GGA-PBEsol predicts that the CoNiSi$_{4}$ (11$\bar{2}$0) surface (R$\bar{3}$m) (slab thickness = 5.7 Å) has a work function of 4.93 eV.